First-principles data

Al(CH3)2Br on Mo(321) was studied in rev-vdW-DF2 (remark: this method missed its lab check on binding energies; some starts fell apart, so it may be short-lived), where its harmonic Gibbs free energy of adsorption at 10 Pa and 200 °C equals -1.47 eV, its harmonic Gibbs free energy of adsorption at 10 Pa and 300 °C equals -1.18 eV and its harmonic Gibbs free energy of adsorption at 10 Pa and 400 °C equals -0.88 eV.
intermetallic Al6Re (Cmcm) ((001) top surface, current along [110], single crystal with fully diffuse surfaces) was studied in r²SCAN + a Boltzmann size-effect model (remark: not checked against measurements; its bulk resistivity comes from a calculation that missed its lab check), where its resistivity of a 5 nm wide square wire at 295 K equals 158 uOhm cm, its resistivity of a 10 nm wide square wire at 295 K equals 110 uOhm cm and its resistivity of a 20 nm wide square wire at 295 K equals 86.4 uOhm cm.
Within r²SCAN-D4//ωB97X-D3(BJ), the gas-phase dissociative electron attachment e⁻ + Hdmap → (CH3)2NCH2CHCH3 + OH⁻ (parent molecule: 1-dimethylamino-2-propanol) (remark: not checked against measurements) is found to have a 0 K thermochemical limit for the reaction of 2.21 eV.
F_i in InGaZnO4 (indium gallium zinc oxide) (P2/m) (with its cations ordered, net spin 2 μB at charge +1 and 1 μB at charge 0, in a metastable form at charge 0) was studied in DD-r²SCAN (remark: the same atoms are lower as another defect), where its transition level ε(1+/0) measured from the VBM equals 1.04 eV and its transition level ε(1+/0) measured down from the CBM equals 3.04 eV.
The reaction [C2H3O2]H* + HfCl4 → [C2H3O2]HfCl3* + HCl at a full inhibitor layer of acetic acid (bound by AcOH + OH* → C2H3O2* + H2O; 3.9 per nm²) on amorphous Ta2O5 surface bearing 4.7 OH groups per nm² (1.27 nm² cell, gas at 10 Pa) was studied in transition-state theory on HSE06-D3(BJ)//r²SCAN+rVV10 (remark: not checked against measurements; an unconfirmed saddle; one patch of a glass that a learned potential made; the slab has a lower form; with estimated vibrations), where its activation energy for reaction out of the adsorbed state from the Arrhenius equation at 250 °C equals 1.46 eV, its lg(k/s⁻¹) for the reaction starting from the adsorbed state, 250 °C equals -1.0, its log10 of the back-reaction rate constant in s⁻¹ at 250 °C equals 9.2 and its log10 of the reaction probability at 250 °C equals 0.0.
Mo(HF)(NH)F5* → Mo(NH)F5* + HF* on the Mo/N-terminated β-Mo2N(001) surface was studied in optB88-vdW//rev-vdW-DF2 (remark: the same calculation in rev-vdW-DF2 missed its lab check; a bond is so stretched that an adsorbate may be little more than its pieces; only an estimate, as no saddle converged; the top lies below the separated reactants or products), where its activation barrier relative to the adsorbed reactant equals -0.01 eV.
Within B2GP-PLYP-D3(BJ)//ωB97X-D3(BJ), gaseous Mg(iPr-amd)2 (name: bis(N,N'-diisopropylacetamidinato)magnesium) (remark: not checked against measurements) is found to have an ionization energy without geometry relaxation of 7.11 eV and an adiabatic ionization potential of 6.87 eV.
Within LDA on r²SCAN+rVV10 geometries, a Pca2_1 HfO2 (001) slab in vacuum (6 cation layers) (polar axis c, 1×2 cell, with 2 × (OH⁻ added on the positive face and H⁺ added on the negative face), doped with 1 Si for Hf per 52 Å² cell, dopants in the middle layers) (remark: not checked against measurements) is found to have a dissolution energy of SiO2 (α-cristobalite) with formation of monoclinic HfO2 of 1.292 eV per Si.
Within HSE06-D3(BJ)//r²SCAN+rVV10, the etch step (*O)2SiF2 + Cl2(g) → (*O)SiClF2 + *OCl (Cl2 breaking the Si-O back bond) on hydroxylated α-quartz SiO2(0001) (9.7 geminal silanols/nm²) (1.44 nm² cell) (remark: r2SCAN+rVV10 missed its lab check on barriers; a ligand bridges two atoms, which the equation doesn't show; a lower path may exist) is found to have a reverse barrier of 0.56 eV.
Within transition-state theory on RPBE//r²SCAN+rVV10, the reaction O-H* + ZnCl2 → O-ZnCl* + HCl (first ligand exchange) on hydroxylated β-Ga2O3(010) with a terminal-OH coverage of 5.8 per nm² and a bridging-OH coverage of 5.8 per nm² (1.37 nm² cell) (remark: r2SCAN+rVV10 missed its lab check on barriers; a higher saddle may lie on the way; a lower path may exist; the saddle covers only a later part of the step) is found to have a log10(rate/s⁻¹) per free site from the gas at 1 Torr, 400 °C of -5.4.
Within r²SCAN on HSE06 geometries, Ge on N's site in wurtzite GaN (P63mc) (charge +1, spin 1, about C3v symmetry, nucleus: Ga with 4 N at 1.94 to 1.96 Å, 3.75 Å from the atom with the most spin, mean of 3 alike) is found to have a CQ(⁶⁹Ga) of -3.84 MHz and a spin-up minus spin-down electron count in the atom's Voronoi cell of -0.002 electrons.
Within rev-vdW-DF2, the surface reaction CH2NCC_ads → CH2_ads + CCN_ads at the Ni/Si-terminated (111) surface of NiSi (remark: this method missed its lab check) is found to have an activation barrier relative to the adsorbed reactant of 1.32 eV.